{"compound": "amorphous In-Ga-Zn oxide (In:Ga:Zn = 2:3:1)", "system": "In atom (bonded to 6 O; to 5 O without the defect; 3.43 Å from the defect) at an O vacancy holding one H (charge +1; as H on metal; the missing O was bonded to 1 In, 2 Ga and 1 Zn; nearest metals Ga at 1.8 Å, Zn at 2.2 Å, In at 2.4 Å, Ga at 3.1 Å and Zn at 3.5 Å)", "method": "LAK on r²SCAN geometries", "remark": "such values missed their lab check, which had only other elements; a learned potential made the glass; includes a lasting rearrangement of the glass", "quadrupole coupling constant C_Q of ¹¹⁵In [MHz]": 249}
{"compound": "amorphous indium gallium zinc oxide with an atomic ratio of In:Ga:Zn = 1:2:1", "system": "In atom (bonded to 6 O; 3.14 Å from the defect) at interstitial H (charge +1; as a hydroxyl; nearest metals Ga at 2.4 Å, Ga at 2.5 Å, Zn at 2.9 Å, In at 3.1 Å and Ga at 3.2 Å)", "method": "r2SCAN", "remark": "such values missed their lab check, which had only other elements; a learned potential made the glass", "quadrupole coupling constant C_Q of ¹¹⁵In [MHz]": 127, "EFG asymmetry parameter η": 0.50}
{"compound": "amorphous In-Ga oxide (In:Ga = 1:5)", "system": "In atom (bonded to 5 O; 3.45 Å from the defect) at an O vacancy (charge 0; the missing O was bonded to 3 Ga; nearest metals Ga at 1.5 Å, Ga at 1.6 Å, Ga at 2.3 Å, In at 3.5 Å and Ga at 3.7 Å)", "method": "r2SCAN", "remark": "such values missed their lab check, which had only other elements; a learned potential made the glass", "quadrupole coupling constant C_Q of ¹¹⁵In [MHz]": 234, "EFG asymmetry parameter η": 0.61}
{"compound": "amorphous In-Ga oxide (In:Ga = 2:1)", "system": "In atom (bonded to 6 O at 2.06 to 2.47 Å), defect-free, quenched sample 3", "method": "HSE06 on r²SCAN geometries", "remark": "such values missed their lab check, which had only other elements; a learned potential made the glass; the sign means little, as η is near 1", "quadrupole coupling constant C_Q of ¹¹⁵In [MHz]": 271}